β-gallia, (Be_Ga + F_O) complex, charge +1, spin 1/2, on the Ga site with 4 O at a mean 1.84 Å and the O site with 3 Ga at a mean 1.91 Å, about C1 symmetry, nucleus: Ga with 4 O at 1.83 to 1.87 Å, 3.25 Å from the atom with the most spin
functional: r2SCAN on HSE06 geometries
remark: the isotropic part lacks core polarization; in a test radical the isotropic part was over 25% off the all-electron value
isotropic hyperfine parameter a(⁶⁹Ga): -31.3 MHz
⁶⁹Ga anisotropic hyperfine parameter b (A∥ = a + 2b): 0.74 MHz